formula & case & method & remark & result \\
\hline
Al₂O₃ (amorphous, 7.2 surface OH per nm²) & Cl atom (no bond to the surface; accepting 3 H bonds from O) of reacted SiMeCl3 (split into CH3Cl2Si (on O) and Cl (with no bond to the surface)), adsorption density 0.90 nm⁻² & PBEsol ΔSCF on r2SCAN+rVV10 geometries & not checked against measurements; one small patch, and a learned potential made the glass; the surface is metastable, as it has a lower form; other products may be lower & core-level Cl 2p3/2 binding-energy shift (relative to Cl bonded to Si in gaseous SiMeCl3) -3.10 eV \\
Mo(110), with half a layer of O in threefold hollows (2×1) & Cl atom (in Cl3Hf; bonded to Hf, and to Mo of the surface) of the adsorbed product of the step HfCl4 → HfCl3* + Cl*, coverage 0.89 per nm² & RPBE ΔSCF on r2SCAN+rVV10 geometries & not checked against measurements; the product may have lower forms & Cl 2p3/2 binding energy shift relative to Cl bonded to Hf in gas-phase HfCl₄ (work function of the adsorbate-free surface added) -1.98 eV \\
α-cristobalite SiO2(101) with 2.4 OSiMe3 and 2.4 OH per nm² & Cl atom (bonded to Si of the surface) of reacted BCl3 (split into CH3BCl2 (with CH3 from the slab, with no bond to the surface) and Cl (on Si)), coverage 0.61 per nm² & HSE06 ΔSCF on r2SCAN+rVV10 geometries & not checked against measurements; one of several forms of this termination; other products may be lower & Cl 2p3/2 binding energy minus that of Cl bonded to B in gaseous BCl₃ -2.48 eV \\
InGaZnO₄ (amorphous, 6.9 surface OH per nm²) & Cl atom (bonded to Zr; accepting an H bond from O; Cl-Zr 2.44 Å) of intact adsorbed ZrCl4, adsorption density 0.86 nm⁻² & r2SCAN ΔSCF on r2SCAN+rVV10 geometries & not checked against measurements; one small patch, and a learned potential made the glass; the surface is metastable, as it has a lower form; a bond of the surface opens & Cl 2p3/2 binding energy minus that of Cl bonded to Zr in gaseous ZrCl₄ -3.59 eV; initial-state contribution to the Cl 2p3/2 core-level shift relative to Cl bonded to Zr in gas-phase ZrCl₄ -2.56 eV; screening contribution to the Cl 2p3/2 binding energy shift with respect to Cl bound to Zr in gaseous ZrCl₄ -1.03 eV \\
pristine p(2×2)-reconstructed Si(100) with buckled dimers & Cl atom (bonded to Al, and to Si of the surface) of intact adsorbed AlMe2Cl, adsorption density 0.85 nm⁻² & PBEsol ΔSCF on r2SCAN+rVV10 geometries & not checked against measurements; partly dissociated, with a bond stretched by over 18%; at best metastable, as a reacted form is lower & core-level Cl 2p3/2 binding-energy shift (relative to Cl bonded to Al in gaseous AlMe2Cl) -0.85 eV \\
pristine (010) facet of Pnma NiSi (smallest lattice constant b) & Cl atom (bonded to Si of the surface; one of 2 alike) of reacted SnCl4 (split into Cl2Sn (on Ni and Si) and 2 × Cl (on Si)), adsorption density 0.89 nm⁻² & PBEsol ΔSCF on r2SCAN+rVV10 geometries & not checked against measurements; the thin slab distorts; the surface is metastable, as it has a lower form; other products may be lower & Cl 2p3/2 binding energy shift relative to Cl bonded to Sn in gas-phase SnCl₄ (work function of the adsorbate-free surface added) -2.77 eV \\
pristine (1̄11) facet of m-HfO₂ & Cl atom (bonded to O of the surface) of reacted Cl2 (split into Cl (on O) and Cl (on Hf)), adsorption density 0.76 nm⁻² & PBEsol ΔSCF on r2SCAN+rVV10 geometries & not checked against measurements; other products may be lower; less sure, as electrons probably drifted into a level that the hole pulls down & ΔE_B(Cl 2p3/2) relative to Cl-bound Cl in Cl₂ gas -2.04 eV \\
bare W(110) & Cl atom (bonded to 3 W of the surface; one of 2 alike) of reacted AlCl3 (split into AlCl (on W) and 2 × Cl (on W)), coverage 0.88 per nm² & r2SCAN ΔSCF on r2SCAN+rVV10 geometries & not checked against measurements; other products may be lower & Cl 2p3/2 binding energy shift relative to Cl bonded to Al in gas-phase AlCl₃ (work function of the adsorbate-free surface added) -1.91 eV; initial-state contribution to the Cl 2p3/2 core-level shift relative to Cl bonded to Al in gas-phase AlCl₃, with the work function of the adsorbate-free surface added 1.54 eV; final-state component ΔE_final of the Cl 2p3/2 shift from Cl bonded to Al in AlCl₃ gas, after addition of the work function of the surface without adsorbate -3.45 eV \\
Ru(0001), with a quarter layer of O in hcp hollows (2×2) & Cl atom (bonded to B, and to 2 Ru of the surface) of intact adsorbed BCl3, coverage 0.99 per nm² & PBEsol ΔSCF on r2SCAN+rVV10 geometries & not checked against measurements; at best metastable, as a reacted form is lower & Cl 2p3/2 binding energy shift relative to Cl bonded to B in gas-phase BCl₃ (work function of the adsorbate-free surface added) -2.43 eV \\
clean (111) surface of iridium & Cl atom (bonded to 3 Ir of the surface) of reacted WOCl4 (split into Cl3OW (on Ir) and Cl (on Ir)), adsorption density 0.98 nm⁻² & PBEsol ΔSCF on r2SCAN+rVV10 geometries & not checked against measurements; other products may be lower & Cl 2p3/2 binding energy shift relative to Cl bonded to W in gas-phase WOCl₄ (work function of the adsorbate-free surface added) -1.52 eV \\
pristine (1̄11) facet of m-ZrO₂ & Cl atom (in Cl4Si2; bonded to Si, and to Zr of the surface) of reacted Si2Cl6 (split into Cl4Si2 (on O and Zr) and 2 × Cl (on Zr)), adsorption density 0.75 nm⁻² & PBEsol ΔSCF on r2SCAN+rVV10 geometries & not checked against measurements; other products may be lower & Cl 2p3/2 binding energy minus that of Cl bonded to Si in gaseous Si₂Cl₆ -0.89 eV \\